First-principles data

Calculations on In on the Si site in gold silicide (Au2Si) (space group Fm-3m, #225) (1 of 16 replaced) with DFT (PBEsol) yield a DOS within ~0.4 eV of E_F of 0.366 states/eV per atom.
Calculations on LaYSbBi (space group R3m, #160) with HISS yield a DOS within ~0.4 eV of E_F of 0.087 states/eV per atom.
With DFT (PBEsol), we obtain for AlB5P5As (space group Pm, #6) a DOS within ~0.4 eV of E_F of 0.090 states/eV per atom.
Calculations on a neutral missing Se atom in gold gallium selenide (AuGa2Se4) (space group P-42m, #111) (supercell of 28 atoms) with SG4 yield a DOS within ~0.4 eV of E_F of 0.368 states/eV per atom.
With r2SCAN+D3(BJ), we obtain for tantalum molybdenum tungsten selenide (TaMoW2Se8) (space group Pmm2, #25) a DOS within ~0.4 eV of E_F of 0.255 states/eV per atom and a mixing enthalpy with respect to Pmm2 TaW3Se8 and Pmm2 TaMo3Se8 of -1.012 meV/atom.
Calculations on Nb on the vanadium site in VMo4 intermetallic (space group R-3m, #166) (1 of 7 replaced) with HSE06 hybrid DFT yield a DOS within ~0.4 eV of E_F of 0.407 states/eV per atom.
Calculations on a neutral native Zr interstitial in ordered Hf0.5Zr1.5N (space group P-3m1, #164) (supercell of 36 atoms) with SOGGA yield a DOS within ~0.4 eV of E_F of 0.682 states/eV per atom.
With r2SCAN meta-GGA, we obtain for a neutral missing Sc atom (site 1 of 3) in Mg4Sc5Au intermetallic (space group P4/mmm, #123) (supercell of 40 atoms) a DOS within ~0.4 eV of E_F of 0.942 states/eV per atom.
With DFT (PBEsol), we obtain for calcium lanthanum copper silicide (CaLa2Cu4Si4) (space group Immm, #71) a DOS within ~0.4 eV of E_F of 0.451 states/eV per atom.
With SOGGA, we obtain for calcium palladium tin germanide (CaPdSnGe) (space group Cmc2_1, #36) a DOS within ~0.4 eV of E_F of 0.361 states/eV per atom.
With DFT (PBEsol), we obtain for TiAl3 (space group I4/mmm) a DOS within ~0.4 eV of E_F of 0.382 states/eV per atom.
Calculations on a neutral missing La atom in La3Rh2AgIn3 intermetallic (space group P31m, #157) (supercell of 27 atoms) with HSEsol yield a DOS within ~0.4 eV of E_F of 0.521 states/eV per atom.
With DFT (PBEsol), we obtain for tantalum niobium silicide (TaNb2Si2) (space group P4/mbm, #127) a DOS within ~0.4 eV of E_F of 0.557 states/eV per atom.
Calculations on ZrSe (space group P63/mmc) with TASK yield a DOS within ~0.4 eV of E_F of 0.341 states/eV per atom.
With DFT (PBEsol), we obtain for a neutral Sc-on-Pd antisite in ScPdAuZn (space group F-43m) (32-atom cell) a DOS within ~0.4 eV of E_F of 0.572 states/eV per atom.
Calculations on Sr2PdAl intermetallic (space group R3m, #160) with SOGGA11 yield a DOS within ~0.4 eV of E_F of 0.884 states/eV per atom.
Calculations on a neutral Si vacancy (next to 3 Zn) in La2CuZnSi2 (space group P-6m2) (24-atom cell) with r2SCAN meta-GGA yield a DOS within ~0.4 eV of E_F of 0.680 states/eV per atom.
With HSE03, we obtain for a neutral native In interstitial in SrMg6In6 intermetallic (space group C2/m, #12) (supercell of 26 atoms) a DOS within ~0.4 eV of E_F of 0.324 states/eV per atom.
Calculations on neutral Nb on the W site (site 1 of 2) in niobium tungsten sulfide (NbWS4) (space group R3m, #160) (supercell of 36 atoms) with r2SCAN+D3(BJ) yield a DOS within ~0.4 eV of E_F of 0.444 states/eV per atom.
Calculations on Sn on the Mg site in MgSc3Au2 intermetallic (space group Pmc2_1, #26) (1 of 4 replaced) with HSEsol yield a DOS within ~0.4 eV of E_F of 0.436 states/eV per atom.
With r2SCAN+rVV10, we obtain for Ga on the Pb site (site 2 of 3) in lead tin mercury telluride (Pb3Sn2HgTe6) (space group Pm, #6) (1 of 6 replaced) a DOS within ~0.4 eV of E_F of 0.283 states/eV per atom.
With optB88-vdW, we obtain for Ca substituting for Sr in SrPdSn3 (space group I4mm) (1 in 5) a DOS within ~0.4 eV of E_F of 0.322 states/eV per atom.
With DFT (PBEsol), we obtain for neutral Ta on the Ir site in tantalum iridium carbide (Ta4IrC2) (space group Cmcm, #63) (supercell of 42 atoms) a DOS within ~0.4 eV of E_F of 0.458 states/eV per atom.
Calculations on a neutral missing Ca atom (14-fold site) in Ca2PdAu3In2 intermetallic (space group P3m1, #156) (supercell of 32 atoms) with r2SCAN meta-GGA yield a DOS within ~0.4 eV of E_F of 0.419 states/eV per atom.
With LAK, we obtain for C substituting for N (next to 3 In and 3 Nb) in In2TaNbN4 (space group P-6m2) (6.25% C) a DOS within ~0.4 eV of E_F of 0.157 states/eV per atom.
With r2SCAN meta-GGA, we obtain for Ga on the Nb site in NbAu2 intermetallic (space group P6/mmm, #191) (1 of 9 replaced) a DOS within ~0.4 eV of E_F of 0.450 states/eV per atom.
Calculations on TaSn2S2Se4 (space group P3m1, #156) with r2SCAN+rVV10 yield a DOS within ~0.4 eV of E_F of 0.240 states/eV per atom.
With HISS, we obtain for a neutral missing La atom (12-fold site) in La2Zn2In3 intermetallic (space group P2_1/m, #11) (supercell of 28 atoms) a DOS within ~0.4 eV of E_F of 0.431 states/eV per atom.
Calculations on MgLa2Cu3Zn4 intermetallic (space group P-4m2, #115) with DFT-LDA yield a DOS within ~0.4 eV of E_F of 0.724 states/eV per atom.
With DFT (PBEsol), we obtain for Pt substituting for Ni (site 2 of 3) in Y2Ni4Ge3Si (space group P-4m2) (1 in 16) a DOS within ~0.4 eV of E_F of 0.521 states/eV per atom.
With MS-PBEl, we obtain for a neutral native C interstitial in YRu2GeC (space group Cmcm, #63) (supercell of 30 atoms) a DOS within ~0.4 eV of E_F of 0.473 states/eV per atom.
Calculations on Pt7Cu intermetallic (space group Fm-3m, #225) with WC yield a DOS within ~0.4 eV of E_F of 1.172 states/eV per atom.